- La$_2$Co$_2$In$_2$C (C2/m): DFT (r2SCAN) d$_{NN}$(Co–C) 1.72 Å, d$_{NN}$(Co–In) 2.57 Å, d$_{NN}$(La–C) 2.80 Å
- CaY2In2 (P4/mbm): DFT (r2SCAN) minimum In–In interatomic distance 3.00 Å, d$_{NN}$(Y–In) 3.17 Å, d$_{NN}$(Ca–In) 3.35 Å